First-principles data

orthorhombic VIr by BEEF-vdW => DOS within ~0.4 eV of EF 0.804 states/eV per atom
Sr3Cu4Al2 (C2/m), Y substituting for Sr (15-fold site), 1 in 9 by HSE12 => DOS within ~0.4 eV of EF 0.359 states/eV per atom
tetragonal Cr2 V1 W1 (P4/mmm, #123) by DFT (r2SCAN) => DOS within ~0.4 eV of EF 0.595 states/eV per atom
tetragonal Ba1 Pt2 Zn4 (P42/mnm, #136) by r2SCAN+D3(BJ) => DOS within ~0.4 eV of EF 0.267 states/eV per atom
cubic Al1 Fe3 (Fm-3m, #225), Ga_Fe center (next to 8 Fe), 16.7% Ga-doped by hybrid DFT (HSE06) (remark: doubtful: the cells may differ in a second way, such as a distortion that only some of them made, so their differences needn't come from the stated change) => DOS within ~0.4 eV of EF 0.250 states/eV per atom, spin polarization P close to the Fermi level -11.66 %, M_tot per cell 12.99 Bohr magnetons, maximum local spin moment 2.909 Bohr magnetons
tetragonal Hf2 Si1 (I4/mcm, #140), W_Hf center, 1 in every 16 substituted by MS1 => DOS within ~0.4 eV of EF 0.422 states/eV per atom
tetragonal Hf1 Ir4 Zn2 Zr1 (P4/mmm, #123), Sc_Zr center, 1 in every 4 substituted by SOGGA (remark: doubtful) => DOS within ~0.4 eV of EF 0.180 states/eV per atom
rhombohedral Ge1 Sc2 Se4 (R3m, #160), Ge_Se[0] center (site 2 of 4), supercell size: 28 atoms by rVV10 => DOS within ~0.4 eV of EF 0.327 states/eV per atom
rhombohedral C5 Ti8 (R-3m, #166), Br_C center (site 2 of 3), 1 in every 10 substituted by DFT (r2SCAN) => DOS within ~0.4 eV of EF 0.465 states/eV per atom
Ta2Nb3C2N3 (P3m1), neutral C interstitial, 40-atom cell by DFT (r2SCAN) => DOS within ~0.4 eV of EF 0.281 states/eV per atom
hexagonal Be2 Hf1 (P6/mmm, #191) by DFT (LDA) => DOS within ~0.4 eV of EF 0.578 states/eV per atom
tetragonal Hf2 Pd9 Sn1 (P4/mmm, #123), Au_Pd center (site 1 of 4), 1 in every 18 substituted by DFT (LDA) => DOS within ~0.4 eV of EF 0.248 states/eV per atom
cubic Au2 Mg1 Y1 (Fm-3m, #225), In_Mg center, 1 in every 8 substituted by MN15-L => DOS within ~0.4 eV of EF 0.536 states/eV per atom
monoclinic Ca1 Ir1 Ni1 (C2/m, #12), Ir_Ni[0] center, supercell size: 36 atoms by hybrid DFT (HSE06) => DOS within ~0.4 eV of EF 0.437 states/eV per atom
tetragonal Al3 Co1 Rh2 (P4/mmm, #123), V_Co[0] center, supercell size: 24 atoms by DFT (PBEsol) => DOS within ~0.4 eV of EF 0.342 states/eV per atom, spin polarization P close to the Fermi level -0.04 %, M_tot per cell 0.674 Bohr magnetons, maximum local spin moment 0.230 Bohr magnetons
triclinic Ag3 As2 O8 (P-1, #2), Li_i[0] center, supercell size: 26 atoms by r2SCAN+SOC => DOS within ~0.4 eV of EF 0.295 states/eV per atom
L10 AuCu (P4/mmm), Ga substituting for Cu, 1 in 16 by hybrid DFT (HSE06) (remark: doubtful: it relaxed to a cell whose proportions differ from the given one's by over 8%) => DOS within ~0.4 eV of EF 0.242 states/eV per atom
Mg3Y3Rh2Zn (P31m), Hf substituting for Y, 1 in 9 by DFT (PBEsol) => DOS within ~0.4 eV of EF 0.657 states/eV per atom
Mn2Hg5 (P4/mbm) by hybrid DFT (HSE06) => DOS within ~0.4 eV of EF 0.327 states/eV per atom, spin polarization P close to the Fermi level -16.60 %, maximum local spin moment 4.487 Bohr magnetons; vs measured: ordered moment 4.5 μB (tetragonal, for Mn, 4.2 K)
tetragonal Fe1 Nb4 P1 (P4/mcc, #124), Mo_Nb center, 1 in every 16 substituted by DFT (r2SCAN) => DOS within ~0.4 eV of EF 0.870 states/eV per atom
δ-MoN (P63mc, #186), Mn_Mo center (site 1 of 2), 1 in every 16 substituted by BLYP => DOS within ~0.4 eV of EF 0.414 states/eV per atom
rhombohedral Sb (R-3m, #166) by MS-B86bl (remark: doubtful) => DOS within ~0.4 eV of EF 0.273 states/eV per atom
cubic Ir1 Ni1 O6 Ra2 (Fm-3m, #225), Cu_Ni center, 1 in every 4 substituted by DFT (PBEsol) (remark: doubtful: the moment doesn't fit the electron count, so bands are partly filled on this k-mesh) => DOS within ~0.4 eV of EF 0.530 states/eV per atom, spin polarization P close to the Fermi level 4.49 %, M_tot per cell 17.33 Bohr magnetons, maximum local spin moment 1.608 Bohr magnetons
hexagonal Ge3 Hf1 La1 (P63/mmc, #194), V_La[0] center, supercell size: 30 atoms by DFT (r2SCAN) => DOS within ~0.4 eV of EF 0.350 states/eV per atom
Mg3ScZn8 (P3m1), neutral Zn vacancy (site 3 of 4), 36-atom cell by DFT (r2SCAN) => DOS within ~0.4 eV of EF 0.340 states/eV per atom
rhombohedral Ni2 Si3 V1 (R3m, #160), As_Si center (site 2 of 3), 1 in every 12 substituted by r2SCAN+SOC => DOS within ~0.4 eV of EF 0.501 states/eV per atom
orthorhombic Cu2 Hf1 Ni1 (Pmn21, #31) by DFT (PBEsol) => DOS within ~0.4 eV of EF 0.518 states/eV per atom, HfNi3–HfCu3 mixing energy (Pmmn endmembers as reference) 0.855 meV/atom
rhombohedral Cu1 La1 O3 (R-3c, #167) by MS1 => DOS within ~0.4 eV of EF 0.241 states/eV per atom
tetragonal Cu3 Ir1 Mg4 (P4/mmm, #123), Mg_Cu[0] center (site 3 of 3), supercell size: 32 atoms by DFT (r2SCAN) => DOS within ~0.4 eV of EF 0.360 states/eV per atom
Nb3Ni (Pm-3n), neutral Ni vacancy, 32-atom cell by DFT (r2SCAN) => DOS within ~0.4 eV of EF 1.096 states/eV per atom
Sc4IrCo2 (R-3m), neutral Co-on-Ir antisite, 28-atom cell by TM => DOS within ~0.4 eV of EF 0.677 states/eV per atom
tetragonal Ni4 Pt1 (I4/m, #87), H_i[0] center, supercell size: 30 atoms by DFT (r2SCAN) => DOS within ~0.4 eV of EF 1.095 states/eV per atom, spin polarization P close to the Fermi level -72.63 %, M_tot per cell 20.69 Bohr magnetons, maximum local spin moment 0.850 Bohr magnetons